Task: estimate the ωB97M-V/SMD//B3LYP-D4 result for the first activated complex in the wet oxidation of the Al-N bond of AlN cluster Al(OH)2(H2O)-NH2 by Br2 in aqueous solution (3 further explicit waters, etchant at 1 mol/L, multistep oxidation; at this point: N-Br forms).
Answer: WBI of the Al–N bond to the leaving group 0.63, IAO partial charge of the central Al 1.52 e and net atomic charge of the leaving N from IAO population analysis -1.08 e